Computed values

According to r²SCAN, Mo–vacancy pair on the Si sublattice in Mo1 Si2 (I4/mmm, tetragonal) (remark: not checked against measurements; uses lower magnetic states in which it wasn't relaxed; may not be converged with the cell's size) has a pair binding energy (Si vacancy and Mo on Si's site, energy released on pairing) of 1.99 eV.
According to HSE06, a complex of two neighboring Cl_Se defects, one in each Se plane, in free-standing single-layer 2H-WSe<sub>2</sub> (remark: not checked against measurements) has a pair binding energy (neutral pair from neutral constituents, energy released on pairing) of 0.47 eV.
At the HSE06 level, a neighbouring Zr_Mo + O_S defect pair in a free-standing 2H-MoS<sub>2</sub> monolayer (remark: not checked against measurements) shows a pair binding energy (neutral pair from neutral constituents, energy released on pairing) of 0.59 eV.
According to RPBE, V_Zr-V_Si divacancy in Si1 Zr2 (I4/mcm, tetragonal) (remark: not checked against measurements; its lowest form is 2 × Si vacancy plus Si on Zr's site) has a pair binding energy (2 × Si vacancy and Si on Zr's site, energy released on pairing) of 1.63 eV.
According to HSE06, Sn on B's site beside O on N's site in free-standing monolayer h-BN (remark: depends on the cell's size; not checked against measurements) has a pair binding energy (neutral pair from neutral constituents, energy released on pairing) of 5.29 eV.